Simulation summary

| Crystal | Space group | System | Method | Remark | Result |
|---|---|---|---|---|---|
| rhombohedral KNbO3 | - | Ru dopant on a Nb site, site fraction 1/7 | PW91 | doubtful: it includes the strain energy of another functional's geometry | substitution energy 7.1 eV |
| α-B2Mo(11-20) surface | - | 7.5 Å thick layer | PBEsol | - | surface energy 2.6 J/m2 |
| Au3CuSn4(100) surface | C2/m | 10.8 Å thick layer | revPBE+D3(BJ) | doubtful: it includes the strain energy of another functional's geometry | surface energy 1.5 J/m2 |
| Ge5Si3 | Cm | neutral Ge interstitial, 32-atom cell, Si-rich | PBEsol | doubtful | formation energy 2.4 eV |
| WMoSe3Te | C2/m | sheet, 1 layer | HSE06@PBE | doubtful | electron affinity 3.5 eV |
| O2STeZr2 | P2_1 | - | MACE-MPA-0 (machine-learned potential) | - | bulk modulus 113 GPa |
| rutile GeO2 | P4_2/mnm | Cl dopant on an O site, site fraction 1/16 | SevenNet-l3i5 (machine-learned potential) | - | substitution energy 3.7 eV |
| CrO4Ti(100) surface | Pmn2_1 | 8.7 Å thick layer | PBEsol | - | electron affinity 5.3 eV |
| GaSeTeTl | P-3m1 | sheet, 1L nanosheet | LDA | doubtful | work function 5.0 eV |
| GeNi | R-3m | - | LDA | - | calculated band gap 0.0 eV |
| Sn3Ge2SiN8 | Pm | - | PBEsol | doubtful | formation energy -0.1 eV/atom |
| PbScY(100) surface | I4/mmm | 6.7 Å thick layer | PBE | - | surface energy 1.1 J/m2 |